compound; space group; system; method; remark; result
orthorhombic Hf0.5Zr0.5O2 between W(001) electrodes with 6.0 more O per nm²; -; "O atom (bonded to 1 W at 1.92 Å and 2 Zr at 2.09 Å; 1.7 Å into the orthorhombic Hf0.5Zr0.5O2 from the electrode's outer plane that the polarization points towards) in a stack"; LAK ΔSCF on r²SCAN geometries; "atoms' shifts narrowly missed their lab check; one small model of the interface; the stack has a lower, rebuilt form; the oxide's binding energies are probably too high"; core-level O 1s binding energy (from the Fermi level, calibrated to one measured line) 530.29 eV
elementary step *BN → *B + *N on Ir(211); -; -; rev-vdW-DF2; not checked against measurements; reaction energy (each species adsorbed separately) -0.01 eV
beta-silicon nitride; -; N vacancy, charge -2, spin 1/2, on the N site with 3 Si at a mean 1.74 Å, about Cs symmetry, nucleus: N with 3 Si at 1.71 to 1.82 Å, 3.79 Å from the atom with the most spin, mean of 2 alike; HSE; -; "principal ¹⁴N hyperfine value (smallest in size) 36.0 MHz; principal ¹⁴N hyperfine value (middle in size) 36.4 MHz; principal ¹⁴N hyperfine value (largest in size) 41.1 MHz; core-polarization part of the isotropic ¹⁴N hyperfine coupling -0.72 MHz"
titanium mononitride; Fm-3m; O trapped at a vacancy of N; RPBE on rescaled r²SCAN geometries; not checked against measurements; "log10 of the vacancies per host atom needed to trap half of the O (100 °C) -83.3; log10 of the vacancies per host atom needed to trap half of the O (400 °C) -46.5; log10 of the vacancies per host atom needed to trap half of the O (800 °C) -29.4"
amorphous InGaZnO4 generated with a cooling rate of 3 K/ps; -; "O atom (of a hydroxyl; neighbours Zn at 2.02 Å (which has 4 O), Ga at 2.16 Å (5 O), In at 2.32 Å (6 O); H at 0.991 Å; 0.99 Å from the defect) at interstitial H (charge +1; as a hydroxyl; nearest metals Zn at 2.4 Å, Zn at 2.5 Å, In at 2.6 Å, Ga at 2.9 Å and In at 3.0 Å), 1 eV smearing, energy calibration from the experimental ZnO peak position"; LAK with a full core hole on r²SCAN geometries; "not checked against measurements; a learned potential made the glass; includes a lasting rearrangement of the glass"; "peak cross-section of the O K-edge absorption (1st of 2 peaks) 1.14 Mb; peak cross-section of the O K-edge absorption (2nd of 2 peaks) 1.55 Mb"
isolated neutral Mo–Mo atom pair; -; lowest state found, impact parameter b = 0, vs. Ecm; scalar-relativistic MP2; "not checked against measurements; less sure, as one determinant describes the pair poorly; far from CCSD(T), as second order isn't enough"; "distance of closest approach (at 1 eV) 1.527 Å; distance of closest approach (at 3 eV) 1.503 Å; distance of closest approach (at 10 eV) 1.430 Å; distance of closest approach (at 30 eV) 1.303 Å"
germanium (space group Fd-3m) with a substitutional lead concentration of 1.4×10²¹ atoms/cm³ (3.12 at.%); -; periodically repeated neutral dopants, lattice constants fixed at the undoped r2SCAN values, no SOC, L-point conduction band edge; TASK on r²SCAN geometries; not checked against measurements; "shift of the valence band edge on doping (aligned at the host's cores) 0.088 eV; spectral weight kept by the valence band edge 96 %; share of the valence band edge on Pb 5.1 %; shift of the conduction band edge on doping (aligned at the host's cores) -0.006 eV; spectral weight kept by the conduction band edge 95 %; share of the conduction band edge on Pb 3.2 %"
bare Ru(0001); -; "reaction AlMe2(OiPr) → AlMe(OiPr)* + Me* (AlMe2(OiPr) = isopropoxodimethylaluminium) at a full inhibitor layer of (dimethylamino)trimethylsilane (bound by SiMe3(NMe2) → SiC5H14N* + ½ H2; 1.9 per nm²), 1.57 nm² cell"; r²SCAN+rVV10; "not checked against measurements; the inhibitors move aside, over an unknown barrier"; reaction energy (from the separated reactants to the adsorbed products) -1.47 eV